Computed values

With r2SCAN+SOC, we obtain for HfPo (space group P6_3/mmc, no. 194) an average DOS within approximately ±0.2 eV of the Fermi level of 0.300 states/eV per atom. Calculations on the (10-11) surface of LaC8 (space group P6/mmm) (9.5 Å film) with DFT-HSE06 yield an average DOS within approximately ±0.2 eV of the Fermi level of 0.189 states/eV per atom. Calculations on Mn5ZnGa2(100) surface (space group I4/mmm, no. 139) (7.5 Å film) with DFT-r2SCAN yield an average DOS within approximately ±0.2 eV of the Fermi level of 0.565 states/eV per atom, an electron spin polarization in an energy window around EF of -43.49 % and a maximum site-projected spin moment of 4.072 Bohr magnetons. With DFT-PBEsol, we obtain for the (10-10) surface of Mg5In (space group R32) (4.7 Å film) an average DOS within approximately ±0.2 eV of the Fermi level of 0.592 states/eV per atom. With DFT-r2SCAN, we obtain for Ir2Ni(001) surface (space group Pnma, no. 62) (11.8 Å film) an average DOS within approximately ±0.2 eV of the Fermi level of 1.535 states/eV per atom. With DFT-r2SCAN, we obtain for the (100) surface of ZrAu2Al2 (space group P4/nmm) (4.1 Å film) an average DOS within approximately ±0.2 eV of the Fermi level of 0.704 states/eV per atom. Calculations on MgSc2N (space group P6_3/mmc, no. 194) with DFT-HSE06 yield an average DOS within approximately ±0.2 eV of the Fermi level of 0.761 states/eV per atom. With DFT-r2SCAN, we obtain for BaMn2PAs(100) surface (space group I4mm, no. 107) (3.8 Å film) an average DOS within approximately ±0.2 eV of the Fermi level of 0.655 states/eV per atom, an electron spin polarization in an energy window around EF of -31.79 % and a maximum site-projected spin moment of 3.481 Bohr magnetons. With DFT-HSE06, we obtain for Ca2Pd2Ge (space group C2/c, no. 15) an average DOS within approximately ±0.2 eV of the Fermi level of 0.420 states/eV per atom. With HSE06+D3(BJ), we obtain for Ti2VSe6 (space group C2/m, no. 12) an average DOS within approximately ±0.2 eV of the Fermi level of 0.182 states/eV per atom, an electron spin polarization in an energy window around EF of 26.01 % and a maximum site-projected spin moment of 1.737 Bohr magnetons. Calculations on the (10-10) surface of AuAg5 (space group P-62m) (17.1 Å film) with DFT-HSE06 (remark: doubtful) yield an average DOS within approximately ±0.2 eV of the Fermi level of 0.223 states/eV per atom. With DFT-PBEsol, we obtain for a (100)-cut slab of Ta4Cr (about 7 Å thick ({210} on the underlying cubic axes), with Nb for the outermost Ta) an average DOS within approximately ±0.2 eV of the Fermi level of 1.246 states/eV per atom. With DFT-HSE06, we obtain for V4Cr(10-11) surface (space group R-3m, no. 166) (10.3 Å film) an average DOS within approximately ±0.2 eV of the Fermi level of 0.750 states/eV per atom. With HISS, we obtain for Ti2Co3Si(10-10) surface (space group P6_3/mmc, no. 194) (8.3 Å film) an average DOS within approximately ±0.2 eV of the Fermi level of 0.606 states/eV per atom. Calculations on Ti4VIr3 (space group I4/mmm) with DFT-HSE06 yield an average DOS within approximately ±0.2 eV of the Fermi level of 0.188 states/eV per atom. Calculations on Ta3Te4(0001) surface (space group P6_3/m, no. 176) (3.6 Å film) with HISS yield an average DOS within approximately ±0.2 eV of the Fermi level of 0.574 states/eV per atom.